Calculated properties

formula & space group & case & method & remark & result \\
\hline
GeLa3Pd3 & - & thin (010)-oriented layer, ~9 Å thick, indexed on the ordered crystal's axes, outermost La replaced by Sc & DFT-PBEsol & - & mean nearest-neighbor separation 2.714 angstrom; out-of-plane distance between the outermost atoms 6.629 angstrom; substituent–host nearest-neighbor distance in the film 2.787 angstrom \\
Ag2Au3 & P4/m & (110) surface, 9.0 Å slab & DFT (LDA) & doubtful & DOS within ~0.2 eV of EF 0.328 states/eV per atom \\